Simulation summary

* cubic diamond (carbon), chlorine at a substitutional site, charge +1, spin 1, about C2v symmetry, nucleus: C with 4 C at 1.48 to 1.56 Å, 1.48 Å from the atom with the most spin, mean of 2 alike: HSE06 hybrid DFT ¹³C hyperfine A-tensor eigenvalue closest to zero -5.93 MHz, principal ¹³C hyperfine coupling constant of intermediate magnitude -6.86 MHz, principal ¹³C hyperfine coupling constant of largest magnitude -7.80 MHz, core polarisation term of the ¹³C isotropic HFCC 1.80 MHz
* 4H-silicon carbide, nickel incorporated on the silicon sublattice, 4H polytype, charge -1, spin 3/2, on the hexagonal site of Si, about C3v symmetry, nucleus: C with 3 Si at 1.84 to 1.85 Å and 1 Ni at 1.99 Å, 1.99 Å from the atom with the most spin: HSE06 hybrid DFT ¹³C hyperfine A-tensor eigenvalue closest to zero 12.5 MHz, principal ¹³C hyperfine coupling constant of intermediate magnitude 12.5 MHz, principal ¹³C hyperfine coupling constant of largest magnitude 28.2 MHz, core polarisation term of the ¹³C isotropic HFCC -5.92 MHz
* α-quartz silicon dioxide, carbon incorporated on the oxygen sublattice, charge +1, spin 1/2, about C1 symmetry, nucleus: C with 1 O at 1.38 Å and 2 Si at 1.84 to 1.85 Å, part of the defect and with the most spin: HSE06 hybrid DFT (remark: this charge is never the stable one) ¹³C hyperfine A-tensor eigenvalue closest to zero 39.4 MHz, principal ¹³C hyperfine coupling constant of intermediate magnitude 43.0 MHz, principal ¹³C hyperfine coupling constant of largest magnitude 244 MHz, core polarisation term of the ¹³C isotropic HFCC -77.6 MHz
* β-Si3N4 (space group P63/m), C on N's site next to interstitial O, charge +2, spin 1/2, on the N site with 3 Si at a mean 1.73 Å, about C1 symmetry, nucleus: C with 1 O at 1.38 Å, 1 N at 1.46 Å and 1 Si at 1.85 Å, part of the defect and with the most spin: HSE06 hybrid DFT ¹³C hyperfine A-tensor eigenvalue closest to zero 43.7 MHz, principal ¹³C hyperfine coupling constant of intermediate magnitude 44.3 MHz, principal ¹³C hyperfine coupling constant of largest magnitude 275 MHz, core polarisation term of the ¹³C isotropic HFCC -89.2 MHz